compound	space group	case	theory	result
Al1 Bi1 S3	R3c, rhombohedral	at 1.5 GPa	GGA-PBEsol	lowest zone-center optical phonon frequency (negative if imaginary) 64.66 cm^-1; mean electronic dielectric constant ε_∞ 10.92
Ag1 Cs1 I6 Pb2	P4/mmm, tetragonal	-	PET-OMAD-S (machine-learned potential)	lowest zone-center optical phonon frequency (negative if imaginary) -63.37 cm^-1
Al3 Lu1 O6	R3, rhombohedral	-	GGA-PBEsol	lowest zone-center optical phonon frequency (negative if imaginary) 157.7 cm^-1; mean electronic dielectric constant ε_∞ 3.627; orientationally averaged refractive index in the long-wavelength limit 1.905; signed birefringence (n_ε − n_ω) -0.034
ordered CdSn2S1.5Se1.5	P2/m, monoclinic	-	MACE-MPA-0 (machine-learned potential)	lowest zone-center optical phonon frequency (negative if imaginary) -47.47 cm^-1
L10 FePt	P4/mmm, tetragonal	-0.5% biaxial strain in the (001) plane	MEAM (force field)	lowest zone-center optical phonon frequency (negative if imaginary) 170.8 cm^-1
CoPtPAs	Pmm2	-	MACE-MPA-0 (machine-learned potential)	lowest zone-center optical phonon frequency (negative if imaginary) -60.55 cm^-1
L10 TiGa	P4/mmm	+2.4% uniaxial strain along [001]	MACE-MPA-0 (machine-learned potential)	lowest zone-center optical phonon frequency (negative if imaginary) 152.9 cm^-1
As1 In6 P5	Pmm2, orthorhombic	-	PET-OMat-S (machine-learned potential)	lowest zone-center optical phonon frequency (negative if imaginary) 45.33 cm^-1
ordered Mg0.25Hg0.25Zn0.5Te	P-4m2, tetragonal	-	GGA-PBE	lowest zone-center optical phonon frequency (negative if imaginary) 26.88 cm^-1
SrSc2B2O7	R32	-	MACE-MPA-0 (machine-learned potential)	lowest zone-center optical phonon frequency (negative if imaginary) 44.25 cm^-1
Bi1 Sb1 Se2 Te1	R3m, rhombohedral	-	PBE+D3(BJ)	lowest zone-center optical phonon frequency (negative if imaginary) 50.17 cm^-1
ordered Sb0.5P1.5Ga0.5Al0.5	Imm2, orthorhombic	-	MACE-MPA-0 (machine-learned potential)	lowest zone-center optical phonon frequency (negative if imaginary) 45.67 cm^-1
ordered Ga1.5Al0.5NSb	Pmm2, orthorhombic	-	PET-OMAD-S (machine-learned potential)	lowest zone-center optical phonon frequency (negative if imaginary) 40.23 cm^-1
Fe1 Ge1 Pt1 Si1	P2_1, monoclinic	-	PET-OMat-S (machine-learned potential)	lowest zone-center optical phonon frequency (negative if imaginary) 60.04 cm^-1
Ga3 Zr1	Pm-3m, cubic	-	PET-OMAD-S (machine-learned potential)	lowest zone-center optical phonon frequency (negative if imaginary) 107.2 cm^-1
HfZrTi2Si8	Amm2	-	PET-OMat-S (machine-learned potential)	lowest zone-center optical phonon frequency (negative if imaginary) 139.5 cm^-1